crystal  case  method  remark  result
bare W(110) surface  reaction [C2H5O]* + Hf(NMe2)4 → NMe2* + [C2H5O]Hf(NMe2)3 (Hf(NMe2)4 = tetrakis(dimethylamido)hafnium) at a full inhibitor layer of ethanol (bound by EtOH → C2H5O* + ½ H2; 6.7 per nm²), 1.48 nm² cell, gas at 10 Pa  transition-state theory on r2SCAN+rVV10  not checked against measurements; an inhibitor lifts off the surface, over an unknown barrier; an unconfirmed saddle; the separated products may be too high; with estimated vibrations  log10 of the site-normalized net reaction rate in s⁻¹ at 150 °C, with competing channels neglected -26.3; log10 of the site-normalized net reaction rate in s⁻¹ at 250 °C, with competing channels neglected -22.6; log10 of the site-normalized net reaction rate in s⁻¹ at 350 °C, with competing channels neglected -20.0
amorphous Si3N4 with surface densities of 4.3 NH2 and 4.3 NH per nm²  reaction MeSH → SMe* + H* (by S-H scission, opening one of the surface's Si-N bonds; MeSH = methanethiol), 1.16 nm² cell, gas at 10 Pa  transition-state theory on optB88-vdW//r2SCAN+rVV10  r2SCAN+rVV10 missed its lab check on sticking probabilities; its edge-sharing tetrahedra may be unusually reactive; one patch of a glass that a learned potential made; the product can fall back, so it assumes a further step that takes 1 s; the slab has a lower form; with estimated vibrations  log10 of the site-normalized net reaction rate in s⁻¹ at 150 °C, with competing channels neglected -5.9; log10 of the site-normalized net reaction rate in s⁻¹ at 250 °C, with competing channels neglected -7.1; log10 of the site-normalized net reaction rate in s⁻¹ at 350 °C, with competing channels neglected -7.9; log10 of the site-normalized net reaction rate in s⁻¹ at 450 °C, with competing channels neglected -8.5
amorphous SiO2 film surface with an areal OH density of 4.1/nm²  reaction [C4H9O3P]H* + Hf(NEtMe)4 → [C4H9O3P]Hf(NEtMe)3* + HNEtMe (Hf(NEtMe)4 = tetrakis(ethylmethylamido)hafnium) at a full inhibitor layer of butylphosphonic acid (bound by BuPO3H2 + OH* → PC4H10O3* + H2O; 3.4 per nm²), 1.45 nm² cell, gas at 10 Pa  transition-state theory on optB88-vdW//r2SCAN+rVV10  not checked against measurements; a chelated product may be lower; from a constrained structure, not a true saddle; one patch of a glass that a learned potential made; the slab has a lower form; the top may be a constrained point on the way into the layer; with estimated vibrations  log10 of the site-normalized net reaction rate in s⁻¹ at 150 °C, with competing channels neglected -1.6; log10 of the site-normalized net reaction rate in s⁻¹ at 250 °C, with competing channels neglected -2.7; log10 of the site-normalized net reaction rate in s⁻¹ at 350 °C, with competing channels neglected -3.5
amorphous HfO2 with 6.7 OH per nm²  reaction O-H* + HfCp2Cl2 → O-Hf(C5H5)Cl2* + CpH (HfCp2Cl2 = dichlorobis(cyclopentadienyl)hafnium) at a full inhibitor layer of aniline (bound by aniline + OH* → C6H6N* + H2O; 4.2 per nm²), 1.19 nm² cell, gas at 10 Pa  transition-state theory on r2SCAN+rVV10  not checked against measurements; from a constrained structure, not a true saddle; one patch of a glass that a learned potential made; the final products' energy is unknown; with estimated vibrations  log10 of the site-normalized net reaction rate in s⁻¹ at 150 °C, with competing channels neglected -61.6; log10 of the site-normalized net reaction rate in s⁻¹ at 250 °C, with competing channels neglected -50.3; log10 of the site-normalized net reaction rate in s⁻¹ at 350 °C, with competing channels neglected -42.6
amorphous Al2O3 film surface with an areal OH density of 7.2/nm²  reaction O-H* + Hf(NMe2)4 → O-Hf(NMe2)3* + HNMe2 (Hf(NMe2)4 = tetrakis(dimethylamido)hafnium) at a full inhibitor layer of butylphosphonic acid (bound by BuPO3H2 + OH* → PC4H10O3* + H2O; 5.4 per nm²), less one molecule per cell,, 1.11 nm² cell, gas at 10 Pa  transition-state theory on HSE06-D3(BJ)//r2SCAN+rVV10  not checked against measurements; from a constrained structure, not a true saddle; one patch of a glass that a learned potential made; the final products' energy is unknown; the reference layer relaxed to a lower form; the slab has a lower form; with estimated vibrations  log10 of the site-normalized net reaction rate in s⁻¹ at 150 °C, with competing channels neglected -67.3; log10 of the site-normalized net reaction rate in s⁻¹ at 250 °C, with competing channels neglected -55.5; log10 of the site-normalized net reaction rate in s⁻¹ at 350 °C, with competing channels neglected -47.4
bare Ru(0001) surface  reaction Hf(NMe2)4 → C8H23HfN4* + H* (by C-H scission; Hf(NMe2)4 = tetrakis(dimethylamido)hafnium) at a full inhibitor layer of N,N-dimethylaniline (bound by PhNMe2 → C8H10N* + ½ H2; 1.9 per nm²), less one molecule per cell,, 1.57 nm² cell, gas at 10 Pa  transition-state theory on r2SCAN+rVV10  not checked against measurements; assumes that the H is carried off; with estimated vibrations  log10 of the site-normalized net reaction rate in s⁻¹ at 150 °C, with competing channels neglected 4.1; log10 of the site-normalized net reaction rate in s⁻¹ at 250 °C, with competing channels neglected 4.1; log10 of the site-normalized net reaction rate in s⁻¹ at 350 °C, with competing channels neglected 4.0